Calculations on the protolysis reaction Ga(CH3)3(g) + (CH3)2NNH2(g) → Ga(CH3N(CH3)NH)(CH3)2(g) + CH4(g) with transition-state theory with Eckart tunneling on PW6B95-D3(BJ)//ωB97X-D3(BJ) (remark: the same calculation in ωB97M-V missed its lab check on rates) yield a log₁₀ of the rate coefficient in cm³ molecule⁻¹ s⁻¹ at 100 °C in the high-pressure limit of -23.2, a log₁₀ of the rate coefficient in cm³ molecule⁻¹ s⁻¹ at 200 °C in the high-pressure limit of -21.7, a log₁₀ of the rate coefficient in cm³ molecule⁻¹ s⁻¹ at 300 °C in the high-pressure limit of -20.5 and a log₁₀ of the rate coefficient in cm³ molecule⁻¹ s⁻¹ at 400 °C in the high-pressure limit of -19.7.
With LAK on r2SCAN geometries, we obtain for a Zn atom (bonded to 4 O; 3.33 Å from the defect) at interstitial H (charge +1; as a hydroxyl; nearest metals Zn at 2.3 Å, Zn at 2.4 Å, Ga at 2.6 Å, Zn at 2.7 Å and Zn at 3.1 Å) in amorphous Ga-Zn-O with Ga:Zn = 1:2 (remark: such values missed their lab check; a learned potential made the glass; includes a lasting rearrangement of the glass) a ⁶⁷Zn NMR quadrupolar coupling parameter C_Q of -18.5 MHz.
Calculations on the reaction Ca-O + NH3 → Ca-NH2 + H-O of one molecule with one Ca-O bond in CaMgSi2O6 in the amorphous state (at one 2.36 Å bond picked as typical, with the attacked Ca bonded to 6 O, and the leaving O to 1 Si, 1 Mg and 1 Ca at angles of 104° and 129° to the bond) with r2SCAN on r2SCAN+rVV10 geometries (remark: barely checked against measurements; a learned potential made the glass; other bonds change too; probably about 0.2 eV too low, to judge by coupled cluster on molecules; the search is unsure in glasses with a metal; includes the molecule's move from another atom, where it may react more easily; the attacked bond doesn't fully break) yield a barrier to reaction from the molecule's energetically most favourable state beside the bond of 2.43 eV.
With rev-vdW-DF2, we obtain for H2O on CH2CHCH2-precovered Mo(321) (2.7 CH2CHCH2/nm²) (1.11 nm² cell) (remark: this method missed its lab check on clean surfaces; the layer rearranges into a higher form than its reference, and a lower one may exist) an adsorption energy, with more negative values meaning stronger binding of -0.53 eV and an adsorption energy relative to that on the clean surface (positive = destabilized) of 0.33 eV.
Calculations on migration of the chlorine interstitial in V in #229 with PBEsol on rescaled r2SCAN geometries (remark: not checked against measurements; run without spin, though r2SCAN would give the crystal moments) yield a migration barrier for 3D diffusion without ZPE correction of 0.71 eV and an activation energy for three-dimensional migration including r2SCAN zero-point energy of 0.69 eV.
With LDA on r2SCAN+rVV10 geometries, we obtain for a free-standing (0001) film of 7 cation layers cut from α (corundum, R-3c) Al2O3 (indexed on a 4.8 × 4.8 × 13.0 Å cell, 2×2 cell, bare, doped with 1 La for Al per 78 Å² cell, dopants in the outermost cation layer) (remark: the same calculation in r2SCAN+rVV10 missed its lab check) an E_seg vs. slab center (negative favors segregation) of -4.241 eV per La.
With HSE06 (relaxed in HSE06), we obtain for interstitial H in amorphous In-Sn-O with an In/Sn atomic ratio of 9/1 (mean over sites) (remark: a learned potential made the glass; probably too shallow; leaves out levels buried in the valence band, so may be too shallow) a filled Kohn-Sham defect level of H relative to the conduction band minimum (CBM) in the -1 charge state of -1.50 eV.
With r2SCAN+rVV10, we obtain for one N2 molecule in ZrSiO4 in the amorphous state (at one cell's lowest site, centred 2.71 Å from the nearest atom of the undisturbed glass, closest contact N to Zr 2.51 Å) (remark: not checked against measurements; a learned potential made the glass; bonds of the glass change) an incorporation energy E_inc (free-gas reference, negative means bound) of -0.25 eV and a ZPE correction to E_sol of 0.06 eV.
With ωB97M-V//r2SCAN+rVV10, we obtain for the ligand transfer F* + SnCl4 → Cl* + SnFCl3, which hands Cl to a top Al atom (originally bonded to 3 O and 3 F) on (0001) surface of fluorinated α-Al2O3, 15.3 F atoms/nm² (1.37 nm² cell) (remark: r2SCAN+rVV10 missed its lab check on barriers; a lower path may exist; a surface atom is also pulled from its site) an energy barrier from the adsorbed state of 2.69 eV, a ΔETS (relative to the separated reactants) of 2.30 eV and a barrier for the reverse step, starting from an intermediate of 0.24 eV.
Calculations on an In atom (bonded to 5 O at 2.10 to 2.28 Å) in amorphous InGaZnO_x (In/Ga/Zn molar ratio 10/1/1) (defect-free, quenched sample 5) with LAK on r2SCAN geometries (remark: such values missed their lab check, which had only other elements; a learned potential made the glass) yield a C_Q(¹¹⁵In) of 212 MHz.
With harmonic transition-state theory on r2SCAN+rVV10//rev-vdW-DF2, we obtain for chlorine loss from adsorbed SiHCl (SiHCl* → SiH* + Cl*) on the Ni/Si-terminated NiSi(010) slab with bulk axes b < a < c (remark: the same calculation in rev-vdW-DF2 missed its lab check on barriers; the saddle is mainly another motion than the bond's breaking) a lg(k_fwd/s⁻¹) at 200 °C of 6.9, a lg(k_fwd/s⁻¹) at 300 °C of 8.0, a lg(k_fwd/s⁻¹) at 400 °C of 8.7 and a log10 kb (s⁻¹ per site, unit coverages) at 300 °C of 6.5.
With ωB97X-D3(BJ), we obtain for the gas-phase protolysis Cu(dmap)2 + CH3OH → Cu(CH3O)(dmap) + Hdmap (Hdmap: 1-dimethylamino-2-propanol, dmap: 1-dimethylamino-2-propoxide) a reaction entropy change ΔS at 298 K and a pressure of 1 bar of 53.6 J/(mol K) and a ZPE contribution to the enthalpy of reaction of -1.7 kJ/mol.
With optB88-vdW on rev-vdW-DF2 geometries, we obtain for an ordered monolayer of the thiol C12H26S (R-SH → RS* + ½ H2, R = dodecyl) on bare Co(0001) surface (remark: not checked against measurements; a small difference, which magnifies errors) a ΔE per added molecule (3.81 → 4.76 molecules/nm², ΔE < 0 favorable) of -3.1 eV and a ΔE per added molecule (4.76 → 5.44 molecules/nm², ΔE < 0 favorable) of -3.3 eV.
Calculations on a metal with a share of the trapped electrons at an O vacancy holding one H (charge -1; with two electrons trapped on metals) in amorphous In-Ga-Zn oxide (In:Ga:Zn = 5:1:6) with r2SCAN meta-GGA (remark: such values missed their lab check, which had only other elements; a learned potential made the glass; most sites may ionize in a larger cell; some sites aren't minima in HSE06; some sites include a lasting rearrangement of the glass; most sites are probably less stable than at charge +1) yield a mean absolute nuclear quadrupole coupling constant C_Q of indium-115 across the 11 sites with 4 bonded oxygen neighbours of 235 MHz.
With HSE06 ΔSCF on r2SCAN+rVV10 geometries, we obtain for a C atom (in C3H9Si; bonded to 3 H and Si; one of 3 alike) of reacted SiHMe3 (split into C3H9Si (on O) and H (on Zn)) on hydroxylated w-ZnO(0001) with a bridging OH coverage of 5.6 nm⁻² (coverage 0.92 per nm²) (remark: its lab check passed, but had no case like this; the slab has an unscreened polarization field; the slab's own field lowers the top's lines by roughly 0.2 eV against the substrate's; other products may be lower) a C 1s BE (vs. E_vac of the adsorbate-free surface, one-point calibration to experiment) of 287.22 eV.
Calculations on a free-standing 0.56 nm diameter [110] nanowire of Al3Zr in I4/mmm (D023 structure, 8 atoms per repeat, as Al6Zr2) with RPBE on rescaled r2SCAN geometries (remark: this method missed its lab check on elements' work functions; partly reconstructed from the ideal cut) yield a work function Φ of 3.50 eV.
With r2SCAN+rVV10, we obtain for a 3-atom Re cluster on bare AlN(10-10) (lowest form found, unreacted with the surface) (remark: this method missed its lab check) an energy released per atom when isolated adatoms aggregate into the cluster (positive if exothermic) of 2.00 eV, an energy required to detach a single atom from the cluster onto the bare surface as an isolated adatom of 2.67 eV, a formation energy per atom relative to the bulk metal of 3.23 eV and a mean adsorption energy per atom relative to free atoms (positive = exothermic) of 4.73 eV.
Calculations on N on O's site in amorphous Ga-Zn oxide (Ga:Zn = 5:1) (charge -1, as a nitride ion, with N bonded to Ga at 1.83 Å, Ga at 1.85 Å, Ga at 1.92 Å) with r2SCAN meta-GGA (remark: a learned potential made the glass) yield a highest local vibrational mode frequency of the defect (harmonic, frozen host) of 785 cm-1 and a net atomic charge of that N from Bader analysis of -1.61 e.
Calculations on the gas-phase dissociative ionization e⁻ + Y(OH)(OEt)2 → Y(OH)(OEt)⁺ + OEt + 2 e⁻ with r2SCAN-D4//ωB97X-D3(BJ) (remark: not checked against measurements; a structure keeps a stray imaginary mode) yield a thermochemical threshold at 0 K of 9.94 eV.
Calculations on gallium diffusion via vacancies in B2Nb in #191 (on Nb's site, paired with a vacancy of Nb) with RPBE on r2SCAN geometries (remark: the same calculation in r2SCAN missed its lab check) yield an Ea for diffusion at constant cv of 4.13 eV.
With LAK on r2SCAN geometries, we obtain for an O atom (bonded to 3 Ga; 2.47 Å from the defect) at an O vacancy holding two H (charge +2; as one H on metal and a hydroxyl; the missing O was bonded to 3 Ga; nearest metals Ga at 1.9 Å, Ga at 2.3 Å, Ga at 2.5 Å, Ga at 2.7 Å and Ga at 2.9 Å) in Ga2O3 in the amorphous state (remark: such values missed their lab check; a learned potential made the glass) a ¹⁷O quadrupolar coupling constant C_Q of 4.55 MHz.
With HSE06 hybrid DFT, we obtain for an O vacancy near the interface of nitrided SiO2 on 4H-SiC(11-20) (4.6 Å into the amorphous SiO2 from interface 1, at a site bonded to 2 Si) (remark: one site in one model) a total spin moment in charge state +1 of 1 Bohr magnetons, a shortest distance between Si atoms on opposite sides of the vacancy, charge state +1 of 4.02 Å and a maximum on-site spin moment from Hirshfeld partitioning, on Si, charge state +1 of 0.66 Bohr magnetons.
With r2SCAN+rVV10, we obtain for an O atom (bonded to C and Al; accepting an H bond from N) of intact adsorbed AlMe2(OiPr) on β-Si3N4(0001) with 6.0 F and 6.0 NH per nm² (coverage 0.67 per nm²) (remark: at best metastable, as a reacted form is lower) an oxygen–carbon bond length of 1.42 Å, an oxygen–aluminum bond length of 1.74 Å, a H···acceptor distance of the hydrogen bond accepted from N of 1.91 Å and a height h above the top non-H atom of the adsorbate-free slab of 1.5 Å.
Calculations on the aqueous cleavage of the Si-Si bond of SiH2(NH2)-SiH3 (a cluster model of silicon-rich nitride) by HF (3 further explicit waters, etchant at 1 mol/L, associative path) with ωB97M-V/C-PCM//B3LYP-D4 (remark: this method missed its lab check; in ωB97M-V/SMD it lies below a neighboring minimum, so is no barrier from that side) yield a Gibbs free energy change at 25 °C from the separated reactants to transition state 4 (in which 2 H transfers occur) of 22.4 kJ/mol.
Calculations on one extra W atom in 7% F fluorosilicate glass (SiOF) (charge +3, mean over cells' lowest sites) with r2SCAN meta-GGA (remark: this method missed its lab check; the glass is a bond-switching model) yield a shortest interatomic distance from W of 2.10 Å.
With DD-r2SCAN, we obtain for W on Hf's site next to a vacancy of Hf in monoclinic HfO2 in P21/c (net spin 1 μB at charge +1 and 0 μB at charge 0, in a metastable form at charge 0) (remark: one charge is never the lowest (negative U)) a total mass-weighted distortion ΔQ (+1/0) of 4.37 amu^½ Å and a max. atomic displacement, +1/0 of 0.36 Å.
With HSE06 on r2SCAN geometries, we obtain for an H atom (neighbours In at 1.84 Å (which has 6 O), In at 2.15 Å (6 O), In at 2.30 Å (5 O); nearest O at 2.34 and 2.45 Å) at interstitial H (charge -1; as H on metal; nearest metals In at 1.8 Å, In at 2.1 Å, In at 2.3 Å, In at 2.8 Å and In at 3.5 Å) in amorphous In-Ga-O with In:Ga = 3:1 (remark: such values missed their lab check, which had only other elements; a learned potential made the glass; usually not the lowest form at this charge) a quadrupolar coupling C_Q(²H) of 0.037 MHz and an electric-field-gradient (EFG) asymmetry η of 0.28.
With LAK with a full core hole on r2SCAN geometries, we obtain for an O atom (neighbours Zn at 1.79 Å (which has 3 O), Zn at 1.91 Å (4 O), Zn at 1.91 Å (4 O); 3.02 Å from the defect) at an O vacancy (charge 0; the missing O was bonded to 1 Ga and 2 Zn; nearest metals Ga at 1.5 Å, Zn at 1.5 Å, Zn at 2.2 Å, Zn at 3.2 Å and Zn at 3.6 Å) in amorphous Ga-Zn-O with Ga:Zn = 1:5 (1 eV broadening, energy scale calibrated to ZnO's measured peak) (remark: such values missed their lab check; a learned potential made the glass) an O K-edge absorption onset at a cross section of 0.25 Mb of 531.25 eV, an intensity-weighted mean energy of the O K-edge absorption (528–548 eV) of 538.80 eV, an O K-edge NEXAFS peak position (1st of 4) of 534.0 eV, a photon energy of O K-edge absorption peak 2 of 4 of 536.7 eV, an O K-edge XAS peak energy E_peak (3rd of 4) of 544.7 eV and a location of the 4th of 4 maxima in the O K-edge absorption cross-section of 546.8 eV.
Calculations on the gas-phase reaction e + CuCl(PF3) → Cu(PF3) + Cl⁺ + 2e with CCSD(T)//ωB97X-D3(BJ) (remark: not checked against measurements) yield a thermochemical threshold at 0 K of 18.03 eV.
With rev-vdW-DF2//r2SCAN+rVV10, we obtain for the reaction 1/2 O2(g) → O(surface) on initially bare Nb(110), after adsorbing 1.1 O per nm² (0.92 nm² cell) (remark: r2SCAN+rVV10 missed its lab check) a mean energy of reaction for building up this coverage from zero of -4.87 eV.
Calculations on the aqueous cleavage of the Hf-N bond of Hf(NH2)3-NHHf(NH2)3 (a cluster model of a nitrogen-rich nitride of Hf) by OH⁻ (3 further explicit waters, etchant at 1 mol/L, hydrolysis) with LC-ωPBE-D3(BJ)/SMD//B3LYP-D4 (remark: this method missed its lab check; the change with temperature is unreliable; the metal has fewer neighbors than in many solids, so may react far more easily than its film; the metal may hold too few waters; ωB97M-V's barriers on metals are below measured ones; forms with a further bridge, which can be much lower, were left out) yield a log10 of the per-bond transition state theory rate in s⁻¹ at 80 °C in 1 M etchant of 4.5.
Calculations on an O atom (bonded to 3 Ga; 2.85 Å from the defect) at interstitial H (charge -1; as H on metal; nearest metals Zn at 1.6 Å, Ga at 1.9 Å, Ga at 2.9 Å, Ga at 2.9 Å and Ga at 3.0 Å) in amorphous Ga-Zn-O with Ga:Zn = 2:1 with LAK on r2SCAN geometries (remark: such values missed their lab check; a learned potential made the glass; usually not the lowest form at this charge) yield a ¹⁷O quadrupolar coupling constant C_Q of 4.88 MHz.